Computed values

Compound & Symmetry & Functional & Remark & Lattice constant b [Å] & Mean distance to the nearest neighbour [Å] & Shortest distance between two atoms [Å] \\
\hline
cesium gallium hydride (CsGaH4) & Pnma & HSE06 & doubtful: two programs disagree under PBEsol & 5.972 & 1.854 & 1.591 \\